First-principles data

Ti2Ni3 in I4/mmm | MACE-MPA-0 (machine-learned potential) | mean atomic volume 13.1 Å^3/atom
TiNi2Si2 in I4/mmm, tetragonal | PBEsol | formation energy -0.69 eV/atom
ZrCu2Ag3 in Imm2, orthorhombic | MS-PBEl (remark: doubtful: it includes the strain energy of another functional's geometry) | formation energy -0.05 eV/atom
ordered TlKSe0.5S0.5 in Pmc21, orthorhombic, 1 + 1 superlattice | PET-OMat-S (machine-learned potential) | formation energy -0.75 eV/atom
L10 VPt | LDA | density of states within about 0.4 eV of the Fermi energy 0.804 states/eV per atom
Rh10SnPb in Cmmm, orthorhombic, 1 + 1 superlattice | PBEsol | mean atomic volume 14.6 Å^3/atom
AgAuAl2 in Pm, monoclinic, 3 + 3 superlattice | r²SCAN | mean nearest-neighbour (NN) distance of gold for a coordination number of 6 2.676 Å | mean nearest-neighbour (NN) distance of silver for a coordination number of 6 2.703 Å
NbS2H, two-dimensional (2D) nanosheet, two layers, parallel, S over S | TASK | ionisation energy 6.75 eV
GdInO3 in P-3m1, trigonal, 2 + 2 superlattice | SevenNet-l3i5 (machine-learned potential) | elastic stiffness coefficient c11 178.4 GPa | elastic stiffness coefficient c12 178.4 GPa | elastic stiffness coefficient c13 94.76 GPa | elastic stiffness coefficient c33 143.3 GPa | elastic stiffness coefficient c44 41.66 GPa
PdPtTe2 in P-3m1, trigonal, 3 + 3 superlattice | r²SCAN (remark: doubtful: the k-mesh, or the interpolation on it, may be too coarse) | density of states within about 0.4 eV of the Fermi energy 0.522 states/eV per atom
rock-salt CdS in Fm-3m, cubic | HSE03 | calculated Eg 1.03 eV [experimental value: CdS (phase not stated): band gap 2.42 eV (direct, bulk)]
Cs2AuCuTeSe in C2/m, 2 + 2 superlattice | r²SCAN+D4 | me* 0.35 m_e
LaGdTa2O8 in P-1, triclinic, 2 + 2 superlattice | MACE-MPA-0 (machine-learned potential) | G_Hill 57.93 GPa | aggregate Young's modulus Y (VRH) 151.1 GPa | VRH Poisson's ratio 0.304 | polycrystalline longitudinal sound velocity 5.065 km/s | polycrystalline transverse sound velocity 2.687 km/s | Debye temperature ΘD from the average sound velocity 375.0 K
NbVTe4 in P-3m1, trigonal, 4 + 4 superlattice | r²SCAN+D3(BJ) | density of states within about 0.4 eV of the Fermi energy 0.627 states/eV per atom | spin polarisation near the Fermi level 39.45 % | largest local spin magnetic moment μ_spin 1.578 Bohr magnetons
Ti2TaMoCu2 in P4mm, 1 + 1 superlattice | EAM (force field) | Debye temperature ΘD from the average sound velocity 322.5 K
CsCl-type RhIn | OFR2 | formation energy -0.44 eV/atom